Simulation summary

Within optB88-vdW, the (110) surface of V5Pd7 (C2/m) (10.3 Å film) is found to have an electronic DOS in a window of about ±0.2 eV centered on the Fermi energy of 1.045 states/eV per atom.
A (010) slab of orthorhombic VIr5 (Cmmm, #65) (thickness t = 11.4 Å) was studied in vdW-DF2 (remark: doubtful: it includes the strain energy of another functional's geometry), where its surface energy equals 2.3 J/m^2.